| compound | symmetry | system | theory | work function [eV] |
|---|---|---|---|---|
| Zr4NiBi2 | I4/mcm | (101) surface, 11.5 Å film | hybrid DFT (HSE06) | 3.5 |
| Au₃Sn₄ (100) surface | #12 | slab thickness = 11.3 Å | HSEsol | 4.4 |